Formula	Symmetry	Case	Functional	Remark	Change in volume [%]
OF$_{2}$	Pnma, orthorhombic	P = 2 GPa	r2SCAN+D3(BJ)	doubtful: the pseudopotential, basis or grid may have caused an error	-11.13
Fe$_{4}$Pt$_{6}$CoNi	P4/mmm, tetragonal	P = 2 GPa	PBEsol	-	-0.593
ZrTiGe	P-62m	at 15 GPa	r2SCAN	-	-9.360
gamma-MnS	-	P = 2 GPa	PBEsol	not the ground state	-4.191
H$_{8}$TiN$_{2}$F$_{6}$	P$\bar{3}$m1, trigonal	P = 3 GPa	HSE06+D3	-	-7.206
Co$_{2}$Ga$_{2}$Se$_{5}$	P$\bar{3}$m1, trigonal	P = 4.5 GPa	rVV10	-	-7.097
K2MgCoH6	P-3m1	at 10 GPa	r2SCAN	-	-23.49
Rh8Cu	I4/mmm	at 16 GPa	r2SCAN	-	-5.190
W$_{2}$Pb$_{2}$S$_{5}$Se$_{3}$	P3m1, trigonal	P = 0.5 GPa	r2SCAN+rVV10	-	-1.401
TaCrW$_{2}$C$_{3}$	R3m, rhombohedral	P = 6 GPa	r2SCAN	-	-1.774
S$_{2}$As$_{2}$O$_{9}$	P2$_{1}$/c, monoclinic	P = 1.5 GPa	r2SCAN+D3(BJ)	doubtful: two programs disagree under rVV10	-6.218
KScIn$_{2}$Br$_{6}$	R3, rhombohedral	P = 1.5 GPa	PBEsol	-	-12.11
Fe$_{3}$Ni$_{5}$	P4/mmm, tetragonal	P = 6 GPa	r2SCAN	-	-2.735
CsZnCdBO$_{3}$Cl$_{2}$	R3, rhombohedral	P = 0.5 GPa	HSE06	-	-1.898
Fe$_{3}$CoAl$_{4}$	P4/mmm, tetragonal	P = 8 GPa	PBEsol	-	-3.770
CO$_{2}$	C2/c, monoclinic	P = 6 GPa	r2SCAN+D3(BJ)	-	-26.17
C$_{20}$H$_{14}$N$_{2}$O$_{8}$	P$\bar{1}$, triclinic	P = 8 GPa	r2SCAN+D3(BJ)	-	-19.73
Te	R-3	at 1 GPa	HSE06	-	-10.31
In$_{2}$SbAs	P$\bar{6}$m2, hexagonal	P = 4 GPa	r2SCAN	-	-5.563
SmCoSi	P4/nmm, tetragonal	P = 9 GPa	PBEsol	-	-9.656
YTaO$_{4}$	P$\bar{4}$m2, tetragonal	P = 2.5 GPa	r2SCAN	-	-1.288
Ta$_{2}$FeSi$_{2}$	P4/mbm, tetragonal	P = 8 GPa	r2SCAN	-	-3.191
La4Ag3Au	P4/mmm	at 2 GPa	r2SCAN	-	-3.143
SbSO	I4/mmm, tetragonal	P = 4 GPa	r2SCAN	-	-4.365